At the DFT (PBEsol) level, TiWCN in P3m1, No. 156 shows a near-Fermi-level density of states (DOS, window half-width ≈ 0.2 eV) of 0.547 states/eV per atom and an average Fermi velocity of 2.387 10⁵ m/s.
According to r2SCAN meta-GGA, neutral antisite tellurium on the antimony sublattice in SrHfSb₂Te₂ in P4mm, No. 99 (24-atom supercell) has an average displacement of first-nearest-neighbor atoms away from the defect site of 0.043 Å and a maximum host-atom displacement of 0.075 Å.
At the PET-MAD-S 1.6 (machine-learned potential) level, Cs₄Sn₃PbI₁₂ in I4/m, No. 87 shows an average volume per atom of 47.9 A^3/atom.
At the r2SCAN+D3(BJ) level, a two-dimensional crystal of BiSbSTe₂ in R3m, No. 160 (1L nanosheet) (remark: doubtful) shows an electron affinity of 4.85 eV.
According to EAM (force field), the (010) surface of Ti2CoCu in P21/m (4.5 Å film) has a γ_surf of 1.78 J m-2.
At the r2SCAN meta-GGA level, scheelite-type NaO4I in I41/a (remark: doubtful) shows a calculated bandgap energy of 2.64 eV.
At the DFT (PBE) level, A15 Nb₃Pt (remark: doubtful: the average over energy may be far from the value at the Fermi level itself, and can even change the other way) shows a near-Fermi-level density of states (DOS, window half-width ≈ 0.4 eV) of 1.031 states/eV per atom.
According to DFT (PBE), the (110) surface of HfPtBi in I4mm, No. 107 (9.7 Å slab) has an E_vac − EF of 3.96 eV.
According to DFT (PBEsol), the (0001) surface of Ru2Ir in P-3m1 (6.6 Å film) has a γ_surf of 3.05 J m-2.
According to HSEsol, the (010) surface of orthorhombic FeSe₂ (8.7 Å slab) (remark: doubtful) has a calculated bandgap energy of 0.74 eV. When bulk FeSe2 (Pnnm) is measured, the band gap is 0.9 eV.
At the DFT (PBEsol) level, ScCu₃In₂O₆ in C2/m, No. 12 shows a formation enthalpy of -1.58 eV atom⁻¹.
At the DFT (PBE) level, the (010) surface of Sc₂In₂AlN₅ in Imm2, No. 44 (6.8 Å slab) shows an electron affinity of 2.92 eV.
At the PBE+D3(BJ) level, a two-dimensional crystal of BiSb₃Se₂Te₄ in Cm, No. 8 (number of layers: 2) shows a calculated bandgap energy of 0.40 eV.
According to r2SCAN meta-GGA, neutral antisite silicon on the germanium sublattice (site 2 of 2) in Ge₃SiO₈ in C2/m, No. 12 (supercell size: 36 atoms, reference: pure elements) (remark: doubtful) has a defect formation energy of -2.99 eV.
At the rev-vdW-DF2 level, WMoTe₄ in Cm, No. 8 shows a length of lattice vector a of 14.28 Å, a lattice parameter b of 3.541 Å, a c-axis length of 6.135 Å, a mass per unit volume of 8.548 g/cm^3, an average distance from each atom to its closest neighbor of 2.733 Å and a lattice angle β of the conventional cell of 98.25 deg.
At the PET-OMAD-S (machine-learned potential) level, Pd₂GeSi in Pmc2₁, No. 26 shows a wavenumber of the lowest-lying optical phonon at the Brillouin zone centre (negative if imaginary) of 91.97 cm-1.
According to PBE+D3(BJ), WMoS₂Te₂ in P3m1, No. 156 has a length of lattice vector a of 3.315 Å and a c-axis length of 12.93 Å.
At the DFT (PBEsol) level, the (001) surface of TiSiGe in P2/c, No. 13 (6.0 Å slab) shows a γ_surf of 1.91 J m-2.
At the DFT (PBE) level, bcc In (remark: doubtful: the k-mesh, or the interpolation on it, may be too coarse) shows a near-Fermi-level density of states (DOS, window half-width ≈ 0.4 eV) of 0.562 states/eV per atom.
At the DFT (PBEsol) level, the (100) surface of Pt2Mo-type VNi₂ (3.7 Å slab) shows an E_vac − EF of 4.62 eV.
According to optB88-vdW, HfNbN2 in Pmmn has a near-Fermi-level density of states (DOS, window half-width ≈ 0.2 eV) of 0.300 states/eV per atom.
At the DFT (PBE) level, Cd6Te4SSe in Cm (remark: doubtful: it includes the strain energy of another functional's geometry) shows a formation enthalpy of -0.49 eV atom⁻¹.
According to PBEsol+D3(BJ), the (110) surface of α-Al (12.8 Å slab) has a calculated bandgap energy of 0.00 eV. Measurements on bulk Al (Fm-3m) find a band gap of 0 eV (a metal, no gap).
According to HSE06 hybrid DFT, W substituting for Nb in VNbO4 in I41md (25% W) has a net magnetic moment of the simulation cell (spin only) of 9 μ_B and a maximum site-projected spin moment of 1.629 μ_B.
At the vdW-DF-C09 level, indium-site silicon (site 1 of 2) in In₂Ga₃As₅ in Cm, No. 8 (1/6 substitution) shows a calculated energy gap between occupied and unoccupied states of 0.000 eV.
At the PBE+D3(BJ) level, a neutral oxygen vacancy defect (site 2 of 2) in Ca₆O₄SeS in P3̄m1, No. 164 (supercell size: 36 atoms, reference: pure elements) (remark: doubtful: it includes the strain energy of another functional's geometry) shows a defect formation energy of 6.65 eV.
According to r2SCAN meta-GGA, a neutral zirconium vacancy defect in ZrCuSiP in P4/nmm, No. 129 (32-atom supercell) has a near-Fermi-level density of states (DOS, window half-width ≈ 0.4 eV) of 0.242 states/eV per atom.
According to WC, the (11-20) surface of MgHgZn2O4 in P3m1 (5.0 Å film) (remark: doubtful: it includes the strain energy of another functional's geometry) has a γ_surf of 1.05 J m-2.
According to r2SCAN meta-GGA, ZnCu2O3 in Pmmn (remark: doubtful: it includes the strain energy of another functional's geometry) has a formation enthalpy of -0.96 eV atom⁻¹.
According to PET-MAD-S 1.6 (machine-learned potential), gallium-site indium in D019 Ti₃Ga (1/6 substitution) has a substitutional energy of 0.84 eV.
According to DFT-LDA, HfZr2SnSe8 in C2/m (remark: doubtful: it includes the strain energy of another functional's geometry) has a formation enthalpy of -1.11 eV atom⁻¹.
At the DFT (PBEsol) level, Co substituting for Ni in ZrNi2 in Fd-3m (1 in 16) shows a substitutional energy of 0.07 eV.